DFT results

## FeIr2Pt (100) surface (#119), 7.6 Å slab
DFT (PBEsol) results
mean nearest-neighbour distance: 2.586 Å
distance between the top and bottom atomic planes of the slab: 5.722 Å
shortest interatomic contact: 2.527 Å

## MgHgTe2 (110) surface (#122), 13.7 Å slab
HSE06 hybrid DFT results
mean nearest-neighbour distance: 2.773 Å
distance between the top and bottom atomic planes of the slab: 11.99 Å
shortest interatomic contact: 2.735 Å

## MgIrZn, (110)-oriented film, ~9 Å thick, outermost Mg replaced by Al
DFT (PBEsol) results
mean nearest-neighbour distance: 2.566 Å
height difference Δz between the highest and lowest atoms: 6.884 Å
nearest-neighbor distance between a substituted site and the rest of the film: 2.557 Å

## Ag5Se (P-62m), (10-10) surface, 17.5 Å film
DFT (PBEsol) results
mean nearest-neighbour distance: 2.774 Å
distance between the top and bottom atomic planes of the slab: 16.84 Å
shortest interatomic contact: 2.598 Å

## Li2PtBr6 (#162), freestanding sheet, 1 layer thick
HSE06+D3 results
mean nearest-neighbour distance: 2.522 Å
height difference Δz between the highest and lowest atoms: 2.882 Å
cell length a: 6.551 Å

## WGeAs (010) surface (#12), 8.1 Å slab
r2SCAN meta-GGA results
mean nearest-neighbour distance: 2.529 Å
distance between the top and bottom atomic planes of the slab: 6.855 Å
shortest interatomic contact: 2.444 Å

## C49 TiSi2 (110) surface, 13.6 Å slab
r2SCAN meta-GGA results
mean nearest-neighbour distance: 2.467 Å
distance between the top and bottom atomic planes of the slab: 12.51 Å
shortest interatomic contact: 2.370 Å

## IrCo3Ni (11-20) surface (#160), 3.8 Å slab
DFT (PBEsol) results
mean nearest-neighbour distance: 2.328 Å
distance between the top and bottom atomic planes of the slab: 2.479 Å
shortest interatomic contact: 2.209 Å

## YRuSi (Pnma), (010) surface, 8.6 Å film
r2SCAN meta-GGA results
mean nearest-neighbour distance: 2.551 Å
distance between the top and bottom atomic planes of the slab: 6.611 Å
shortest interatomic contact: 2.394 Å

## NbIr4Al5 (110) surface (#123), 8.4 Å slab
r2SCAN meta-GGA results
mean nearest-neighbour distance: 2.547 Å
distance between the top and bottom atomic planes of the slab: 6.648 Å
shortest interatomic contact: 2.489 Å

## ZrFeNiSi2 (100) surface (#119), 5.6 Å slab
DFT (PBEsol) results
mean nearest-neighbour distance: 2.327 Å
distance between the top and bottom atomic planes of the slab: 4.079 Å
shortest interatomic contact: 2.185 Å

## BaMn3As3 (0001) surface (#176), 6.1 Å slab
DFT (PBEsol) results
mean nearest-neighbour distance: 2.513 Å
distance between the top and bottom atomic planes of the slab: 4.294 Å
shortest interatomic contact: 2.365 Å